When baddeleyite-type TiO2 with 6 Hf for Ti in 8 formula units (quasi-random site occupation (one cell), zero-stress geometry) is calculated with HSE06 on r2SCAN+rVV10 geometries (remark: not checked against measurements; these methods wrongly put other TiO2 phases below rutile; the baddeleyite-type cell's phonons weren't tested), the relative energy (rutile = 0) is -30.7 meV per formula unit. When the gas-phase ion-pair formation e⁻ + AlH2(NH3) → AlH(NH3)⁺ + H⁻ + e⁻ is calculated with PBE0-D3(BJ)//ωB97X-D3(BJ) (remark: not checked against measurements), the thermochemical reaction threshold ΔE(0 K) is 8.39 eV. When the reaction CF3CO* → CF2CO* + F* on Rh(211) is calculated with optB88-vdW//rev-vdW-DF2 (remark: not checked against measurements), the reaction energy at infinite separation of the adsorbed species is -0.69 eV. When decomposition of surface-bound SiHF2 to SiHF* and F* on Ru/Si-terminated CsCl-type RuSi (110) is calculated with rev-vdW-DF2, the breaking F-Si bond distance at the TS is 2.75 Å, the imaginary frequency of the transition state (magnitude, rigid slab) is 51 cm⁻¹, the net atomic Bader charges summed over the adsorbate in the transition state is -0.43 e and the ZPE correction to the forward barrier is -0.01 eV. We ran r²SCAN on a F-on-O substitution complexed with a Ga-on-Sn substitution in rutile tin dioxide (P42/mnm, no. 136) (charge state 0) (remark: such values missed their lab check, which had only other elements) and found that its Sn 3d binding energy shift relative to defect-free bulk in the initial-state approximation (single atom 2.6 Å from the defect centre) is 0.32 eV, its Sn 3d binding energy shift relative to defect-free bulk in the initial-state approximation (single atom 3.0 Å from the defect centre) is 0.30 eV and its Sn 3d binding energy shift relative to defect-free bulk in the initial-state approximation (single atom 4.0 Å from the defect centre) is -0.15 eV. When Au on Si's site next to N on Si's site in diamond cubic Si (Fd-3m) (charge +1, spin 1/2, about C1 symmetry, nucleus: Si with 4 Si at 2.35 to 2.36 Å, 3.76 Å from the atom with the most spin) is calculated with DD-PBE0 on HSE06 geometries (remark: the isotropic part lacks core polarization), the ²⁹Si isotropic hyperfine coupling constant is -15.8 MHz and the ²⁹Si dipolar hyperfine coupling T (A∥ = a_iso + 2T) is -4.64 MHz. When a Zn atom (bonded to 4 O at 1.94 to 2.02 Å) in amorphous 1:1:2 indium-gallium-zinc oxide (melt-quench model no. 3, without defects) is calculated with r²SCAN (remark: such values missed their lab check; a learned potential made the glass), the ⁶⁷Zn quadrupolar coupling constant C_Q is -5.7 MHz and the EFG asymmetry parameter η is 0.29. When the oxidation of the Ge–Ge bond in the germanium cluster model GeH2(GeH3)–GeH3 by peracetic acid in aqueous solution (3 additional explicit water molecules, 1 M etchant, single-step oxidation) is calculated with LC-ωPBE-D3(BJ)/SMD//B3LYP-D4 (remark: this method missed its lab check; B3LYP-D4 and ωB97M-V disagree, so the saddle may be misplaced; ωB97M-V's barriers for Ge and SiGe are far above those from measured etch rates), the ΔG‡ at 25 °C (maximum rise in G from the reactants or any prior minimum) is 183.4 kJ mol⁻¹ and the log10 of the pseudo-first-order Eyring rate constant per bond in s⁻¹ at 25 °C and 1 mol/L etchant is -19.3. When Co on Hf's site in monoclinic HfO2 (P21/c) (charge 0, spin 5/2, about C1 symmetry, nucleus: O with 2 Hf at 2.01 to 2.02 Å and 1 Co at 2.06 Å, 2.06 Å from the atom with the most spin) is calculated with r2SCAN on HSE06 geometries (remark: a lower, rearranged state exists), the ¹⁷O nuclear quadrupole coupling e²Qq/h is -1.87 MHz and the N↑ − N↓ in the atom's Voronoi cell is 0.136 electrons. When C on O's site next to a vacancy of O in HfZrO4 (Pc) (polar orthorhombic phase, Hf and Zr in alternate (001) planes, charge +3, spin 1/2, on the O site with 1 Hf and 2 Zr at a mean 2.11 Å and the O site with 2 Hf and 1 Zr at a mean 2.11 Å, about C1 symmetry, nucleus: O with 2 Hf at 2.13 to 2.28 Å and 2 Zr at 2.16 to 2.22 Å, 2.69 Å from the atom with the most spin) is calculated with HSE06, the ¹⁷O A_iso is -6.18 MHz, the ¹⁷O anisotropic HFCC A_aniso (A∥ = A_iso + 2A_aniso) is -5.57 MHz, the ¹⁷O nuclear quadrupole coupling e²Qq/h is -0.69 MHz, the EFG asymmetry parameter η is 0.54, the N↑ − N↓ in the atom's Voronoi cell is 0.038 electrons and the l = 0 projected spin population in the atom's PAW sphere is 0.001 electrons. We ran rev-vdW-DF2 on the reaction CH3CH(CH3)OH(g) → 1/2 C(s) + 1/2 CO2(g) + 2 CH4(g) (remark: not checked against measurements) and found that its ΔE_elec of reaction is -0.65 eV, its reaction free energy ΔG(T = 200 °C, pi = 1 bar for each gas) is -1.70 eV, its reaction free energy ΔG(T = 300 °C, pi = 1 bar for each gas) is -1.89 eV and its reaction free energy ΔG(T = 400 °C, pi = 1 bar for each gas) is -2.07 eV. When Ru(CH2C(CH)CH2) adsorbed on Ru(0001) precovered with 11.8 O per nm² (1.02 nm² cell) is calculated with r2SCAN+rVV10//rev-vdW-DF2 (remark: the same calculation in rev-vdW-DF2 missed its lab check on clean surfaces), the ΔEf (vs. Ru(s), CH4(g), H2(g)) is 6.47 eV. We ran HSE06 on r2SCAN geometries on an O atom (bonded to 3 Ga; 3.64 Å from the defect) at interstitial H (charge +1; as a hydroxyl; nearest metals Ga at 2.5 Å, Ga at 2.7 Å, In at 2.8 Å, Ga at 3.3 Å and Ga at 3.9 Å) in amorphous InGaZnO4 of low density (4.75 g/cm³) (remark: such values missed their lab check; a learned potential made the glass; includes a lasting rearrangement of the glass) and found that its C_Q (e²qQ/h) of ¹⁷O is 6.00 MHz. We ran r2SCAN+rVV10 on the etch step *Sr + *OH + HF(g) → *Sr-F + H2O(g) (HF turning OH into H2O, with its F going to Sr) on hydroxylated tetragonal SrTiO3(001), SrO-ended, with 3.3 OH that bridge two Sr and 3.3 lattice OH per nm² (1.21 nm² cell) (remark: not checked against measurements; a better way to the gas may need less; no saddle was found; the surface is metastable, as it has a lower form) and found that its largest cumulative energy rise from any state to a later one on the reaction and desorption pathway is 1.37 eV. When the reaction OH* + aniline → NHPh* + H2O on methylated amorphous SiO2 (a model of SiOCH), with 2.8 Si-CH3 and 1.4 OH per nm² (1.45 nm² cell) is calculated with optB88-vdW//r2SCAN+rVV10 (remark: r2SCAN+rVV10 missed its lab check on barriers; one patch of a glass that a learned potential made; the slab may have a lower form), the transition-state energy relative to the adsorbed state is 1.80 eV and the apparent barrier (transition state vs. separated reactants) is 0.67 eV. We ran PBEsol on the Hf-Cd compound HfCd (P4/nmm, no. 129) and found that its a-axis lattice constant is 3.044 Å and its lattice constant c is 8.908 Å.